DFT results

Calculations on Y2O2(CN2) (yttrium dioxymonocyanamide) in P-3m1, no. 164 with DFT (r2SCAN) yield an occupation n_4d per Y atom of 1.2, an occupied Y 4d band center relative to the valence band maximum of -2.80 eV, an occupation n_2p per C atom of 1.9, an occupied C 2p band center relative to the valence band maximum of -4.52 eV, an occupation n_2p per O atom of 4.9 and an occupied O 2p band center relative to the valence band maximum of -2.06 eV.
Calculations on AlZnMg in Imma, no. 74 with DFT (r2SCAN) yield a mean Mg Bader volume of 6.8 Å^3, a mean Zn Bader volume of 23.3 Å^3 and a mean Al Bader volume of 21.7 Å^3.
Calculations on MnPd3Pt12 in P4/mmm with DFT (r2SCAN) yield a volume per atom of 15.1 Å^3/atom.
Calculations on SnIn2Mg9 in P4/mmm, no. 123 with DFT (r2SCAN) (remark: metallic, and in good metals electrons carry most of the heat) yield a Pugh ratio (K/G) of 1.90, a longitudinal sound velocity of 4.68 km s⁻¹, a transverse acoustic velocity of 2.60 km s⁻¹, a mean sound velocity vm of 2.90 km s⁻¹, a TD of 307 K and a κph,min of 0.70 W/mK.
Calculations on AlPoAt in P21/c, no. 14 with r²SCAN+rVV10 yield a volume per atom of 38.6 Å^3/atom.
With hybrid DFT (HSE06), we obtain for Na2CoV2O4F6·2H2O in P21/c a calculated electronic band gap of 3.39 eV.
Calculations on Cr4NiZnS8 in F-43m, no. 216 with hybrid DFT (HSE06) yield a calculated electronic band gap of 1.36 eV.
With r²SCAN+rVV10, we obtain for BaSr2AsN in P4/mmm a formation energy per atom of -1.04 eV atom⁻¹.